{"formula": "Co2FeTi", "sg": "No. 123", "xc": "DFT-r2SCAN", "electric field gradient Vzz at Ti [×10²¹ V/m²]": -0.08, "asymmetry parameter of the electric field gradient at Ti": 0.00, "modulus of the titanium nuclear quadrupole coupling e²Qq/h [MHz]": 0.493, "highest-frequency Ti NQR line [MHz]": 0.106, "electric field gradient Vzz at Fe [×10²¹ V/m²]": 1.40, "asymmetry parameter of the electric field gradient at Fe": 0.00}
{"formula": "Sc2S3-type lutetium(III) selenide", "xc": "r2SCAN+rVV10 shifted to the HSE06 gap", "calculated onset energy in excess of the band gap Eg [eV]": 0.90, "direct absorption onset at α = 10 μm⁻¹ [eV]": 3.13, "direct-transition absorption coefficient α(589 nm) [per μm]": 0.00, "ideal solar cell efficiency for a 0.5 μm thick absorber with direct absorption only [%]": 5.2}